With r2SCAN meta-GGA, we obtain for a neutral V_Te center in vacancy-ordered double perovskite rubidium hexaiodotellurate(IV) [P4/mnc] (vs. pure elements, 36 atoms/cell) (remark: doubtful: the cell, or its vacuum, may be too small for this result) a formation energy E_f of 2.76 eV.

With r2SCAN meta-GGA, we obtain for a neutral Nb interstitial in Ba3MgTaNbO9 [P3m1] (30-atom cell, from the pure elements) a formation energy E_f of 6.87 eV.

Calculations on a neutral Laᵢ center in La₂Te₅ [Cmcm] (lanthanum-rich, 28 atoms/cell) with r2SCAN+SOC (remark: doubtful: it includes the strain energy of another functional's geometry) yield a formation energy E_f of 1.97 eV.

Calculations on a neutral Zn interstitial in Zn6S5Se [C222] (24-atom cell, from the pure elements) with DFT (PBEsol) yield a formation energy E_f of 3.39 eV.

With HSE06 hybrid DFT, we obtain for a neutral Krᵢ center in LiRbTeCl₆ [P312] (vs. pure elements, 27 atoms/cell) (remark: doubtful: it includes the strain energy of another functional's geometry) a formation energy E_f of 0.55 eV.

Calculations on a neutral Au-on-La antisite in La2Pd3AuSb4 [P-4m2] (30-atom cell, from the pure elements) with DFT (PBEsol) (remark: doubtful: the cell's symmetry or starting geometry may have kept it from a lower structure) yield a formation energy E_f of 4.41 eV.

With DFT (PBEsol), we obtain for a neutral V_Ge center (site 3 of 3) in Ge₃Si₆C [Imm2] (vs. pure elements, 50 atoms/cell) a formation energy E_f of 1.76 eV.

Calculations on a neutral V_La center (14-fold site) in Ga₄YLa₃ [P4/mmm] (vs. pure elements, 32 atoms/cell) with vdW-DF2 (remark: doubtful: it includes the strain energy of another functional's geometry) yield a formation energy E_f of 1.39 eV.

Calculations on a neutral Sᵢ center in Zn₇S₆Se [Cm] (vs. pure elements, 28 atoms/cell) with HSE06 hybrid DFT (remark: doubtful: it includes the strain energy of another functional's geometry) yield a formation energy E_f of 2.46 eV.

Calculations on a neutral Rbᵢ center in rubidium cyanamide [C2/m] (vs. pure elements, 35 atoms/cell) with r2SCAN meta-GGA yield a formation energy E_f of 3.05 eV.

Calculations on a neutral V_N center (site 6 of 7) in TiZr₄Hf₂N₇ [Cm] (vs. pure elements, 42 atoms/cell) with r2SCAN meta-GGA yield a formation energy E_f of 3.59 eV.

Calculations on a neutral Na vacancy in CsNa2H2F [Immm] (30-atom cell, from the pure elements) with r2SCAN meta-GGA yield a formation energy E_f of 3.14 eV.

With MACE-MPA-0 (machine-learned potential), we obtain for a neutral V_Sr center in NiSrGe₃ [I4mm] (vs. pure elements, 25 atoms/cell) a formation energy E_f of 2.68 eV.

With DFT (PBEsol), we obtain for a neutral Ti_In center in In₂Cu₉Ti [C2/m] (vs. pure elements, 36 atoms/cell) a formation energy E_f of -0.40 eV.

Calculations on a neutral Cuᵢ center in AlTlI₄ [P2₁/c] (vs. pure elements, 24 atoms/cell) with DFT (PBEsol) (remark: doubtful: the cell isn't fully relaxed) yield a formation energy E_f of 2.05 eV.

With mBEEF, we obtain for a neutral V_Mg center in ScMgNO [P4/mmm] (vs. pure elements, 32 atoms/cell) a formation energy E_f of 5.91 eV.

With r2SCAN meta-GGA, we obtain for a neutral V_Ge center (site 1 of 3) in Ni₆YGe₆ [P3̄1m] (vs. pure elements, 39 atoms/cell) a formation energy E_f of 1.26 eV.

With DFT (PBEsol), we obtain for a neutral Se_Te center (site 1 of 2) in Fr₃TeSe [P3] (vs. pure elements, 30 atoms/cell) a formation energy E_f of -0.06 eV.

With DFT-LDA, we obtain for a neutral Ca_Cr center in Cr₂CaB₆ [Immm] (vs. pure elements, 27 atoms/cell) (remark: doubtful: it includes the strain energy of another functional's geometry) a formation energy E_f of 4.67 eV.

With HSE06 hybrid DFT, we obtain for a neutral Al_Zr center in AlCo₂Zr₂ [P4/mbm] (vs. pure elements, 30 atoms/cell) (remark: doubtful: it includes the strain energy of another functional's geometry) a formation energy E_f of 0.84 eV.

Calculations on a neutral V_O center (site 4 of 5) in Sn₂MgO₅ [Cmc2₁] (vs. pure elements, 32 atoms/cell) with HSE06 hybrid DFT yield a formation energy E_f of 4.03 eV.

Calculations on a neutral Al_Ga center (site 1 of 2) in AlGa₂P₃ [Cc] (vs. pure elements, 48 atoms/cell) with WC (remark: doubtful: it includes the strain energy of another functional's geometry) yield a formation energy E_f of -0.40 eV.

With HSE06 hybrid DFT, we obtain for a neutral V_P center in Cu₇P [Fm3̄m] (copper-rich, 32 atoms/cell) (remark: doubtful: it includes the strain energy of another functional's geometry) a formation energy E_f of 0.91 eV.

With HSE06 hybrid DFT, we obtain for a neutral V_C center (site 2 of 2) in Ti₃Nb₂HfC₆ [C2/m] (vs. pure elements, 36 atoms/cell) (remark: doubtful: it includes the strain energy of another functional's geometry) a formation energy E_f of 0.57 eV.